Task: estimate the SevenNet-0 (machine-learned potential) result for Fe2CoRhN in P4/mmm (1 + 1 superlattice).
Answer: Voigt–Reuss–Hill shear modulus 43.87 GPa, E_VRH 121.2 GPa, elastic stiffness constant C11 240.2 GPa, elastic stiffness constant C12 104.7 GPa, elastic stiffness constant C13 130.9 GPa and elastic stiffness constant C33 356.6 GPa

Q: What does PET-MAD-S 1.6 (machine-learned potential) give for MoB2 in P63/mmc?
A: The Voigt–Reuss–Hill shear modulus is 199.5 GPa, the E_VRH is 472.2 GPa, the elastic stiffness constant C11 is 502.1 GPa, the elastic stiffness constant C12 is 100.8 GPa, the elastic stiffness constant C13 is 127.6 GPa and the elastic stiffness constant C33 is 523.3 GPa.
In the lab, MoB2 (phase not stated) shows a Young's modulus of 569 GPa.

Q: What does PET-OMat-S (machine-learned potential) give for Co2NiIrAl4 in P4/mmm (1 + 1 superlattice)?
A: The Voigt–Reuss–Hill shear modulus is 73.55 GPa, the E_VRH is 194.2 GPa, the elastic stiffness constant C11 is 314.6 GPa, the elastic stiffness constant C12 is 66.54 GPa, the elastic stiffness constant C13 is 164.2 GPa and the elastic stiffness constant C33 is 204.3 GPa.

Task: estimate the EAM (force field) result for Co6NiPd in Pmm2 (1 + 1 superlattice).
Answer: Voigt–Reuss–Hill shear modulus 60.03 GPa, E_VRH 162.1 GPa, ν (Hill average) 0.350, polycrystalline longitudinal elastic wave velocity v_l 5.306 km s⁻¹, v_t (polycrystal) 2.549 km s⁻¹ and Debye temperature from elastic constants 376.3 K

Task: estimate the MACE-MPA-0 (machine-learned potential) result for TaVCo6 in Cmme (2 + 2 superlattice).
Answer: Voigt–Reuss–Hill shear modulus 91.64 GPa, E_VRH 240.0 GPa, ν (Hill average) 0.309, polycrystalline longitudinal elastic wave velocity v_l 5.669 km s⁻¹, v_t (polycrystal) 2.978 km s⁻¹ and Debye temperature from elastic constants 436.0 K

Q: What does GGA-PBE give for BaCaNCl in R3m?
A: The Voigt–Reuss–Hill shear modulus is 22.92 GPa, the E_VRH is 59.06 GPa, the elastic stiffness constant C11 is 79.72 GPa, the elastic stiffness constant C12 is 33.64 GPa, the elastic stiffness constant C13 is 25.67 GPa and the elastic stiffness constant C33 is 89.18 GPa.

Task: estimate the PET-MAD-S 1.6 (machine-learned potential) result for HfTiBC in Pc (2 + 2 superlattice) (remark: doubtful: it relaxed to a cell whose proportions differ from the given one's by over 8%).
Answer: Voigt–Reuss–Hill shear modulus 150.0 GPa and E_VRH 359.4 GPa

Task: estimate the SevenNet-l3i5 (machine-learned potential) result for Na6ZnAlSn in C2/m (2 + 2 superlattice).
Answer: Voigt–Reuss–Hill shear modulus 3.53 GPa, E_VRH 9.88 GPa, ν (Hill average) 0.401, polycrystalline longitudinal elastic wave velocity v_l 3.065 km s⁻¹, v_t (polycrystal) 1.246 km s⁻¹ and Debye temperature from elastic constants 137.8 K